Simulation summary

ordered ZrS0.5SeTe0.5 in Cm, #8, nanosheet, 1 layer | TM (remark: doubtful: it includes the strain energy of another functional's geometry) | formation energy: -1.30 eV atom⁻¹
NbHfN2 in Pbcm, #57 | MACE-MPA-0 (machine-learned potential) | formation energy: -1.45 eV atom⁻¹
Ca2MgS3 in Immm | PET-OMat-S+D3(BJ) (machine-learned potential) | formation energy: -2.06 eV atom⁻¹
Sb4ScBi3Se6Te6 in Pm, #6 | MS0 (remark: doubtful: it includes the strain energy of another functional's geometry) | formation energy: -0.37 eV atom⁻¹
ordered Ta0.75Nb0.25Co2Ga in Pm-3m, #221 | BEEF-vdW (remark: doubtful: it includes the strain energy of another functional's geometry) | formation energy: -0.31 eV atom⁻¹
NbW8 in I4/mmm | BEEF-vdW (remark: doubtful: it includes the strain energy of another functional's geometry) | formation energy: -0.02 eV atom⁻¹
Al2In4B2SbAs7 in Cm, #8 | MACE-MPA-0 (machine-learned potential) | formation energy: -0.02 eV atom⁻¹
GaIn2P2Sb in Cm, #8 | DFT (LDA) (remark: doubtful: it includes the strain energy of another functional's geometry) | formation energy: -0.17 eV atom⁻¹
InAg2AsSe4 in Aem2, #39 | PET-MAD-S 1.6 (machine-learned potential) | formation energy: -0.27 eV atom⁻¹
Al4GaInAs6 in Cm, #8 | GAM | formation energy: 0.05 eV atom⁻¹
RhV in Cmmm, #65 | hybrid DFT (HSE06) (remark: doubtful: it includes the strain energy of another functional's geometry) | formation energy: -0.58 eV atom⁻¹
B8P6SbAs in Amm2 | DFT (PBEsol) (remark: doubtful: it relaxed to a cell whose proportions differ from the given one's by over 8%) | formation energy: -0.24 eV atom⁻¹
Zn3Zr in P6_3/mmc, #194 | PET-OMat-S (machine-learned potential) | formation energy: -0.30 eV atom⁻¹
SnAgCsCl6 in P312, #149 | DFT (r2SCAN) | formation energy: -1.33 eV atom⁻¹
CoGa2 in Cmcm | DFT (r2SCAN) | formation energy: -0.15 eV atom⁻¹
Sb2Te5 in C2/m | optB86b-vdW (remark: doubtful: it includes the strain energy of another functional's geometry) | formation energy: 0.04 eV atom⁻¹
Zn5MgGeO8 in Immm, #71 | DFT (PBEsol) | formation energy: -1.68 eV atom⁻¹
Mg2TeO5 in C2/c, #15 | PBEsol+D3 (remark: doubtful: it includes the strain energy of another functional's geometry) | formation energy: -2.09 eV atom⁻¹
Ag2SrTe2 in P-3m1, #164 | SevenNet-l3i5 (machine-learned potential) | formation energy: -0.76 eV atom⁻¹
SnCdRb2Cl6 in R-3, #148 | DFT (PBEsol) | formation energy: -1.49 eV atom⁻¹
V2Sn2SSe7 in Cm | r2SCAN+D3(BJ) | formation energy: -0.58 eV atom⁻¹
beta-B3Si | DFT (PBEsol) | formation energy: -0.04 eV atom⁻¹
ordered Li3AcAs1.5P0.5 in Cm, #8 | hybrid DFT (HSE06) | formation energy: -1.13 eV atom⁻¹
BiSb3Se4Te2 in Cm, sheet, 1 layer | DFT (LDA) (remark: doubtful: it includes the strain energy of another functional's geometry) | formation energy: -0.12 eV atom⁻¹